First-principles data

Within RPBE, atomic N adsorbed on H-covered Co(0001) (1 ML H in fcc sites) (adsorbate surface density 1.19 × 10¹⁸ m⁻²) (remark: at best metastable, as a reacted form is lower in r2SCAN+rVV10) is found to have a shortest N_ads–Co_surf bond distance of 1.79 Å.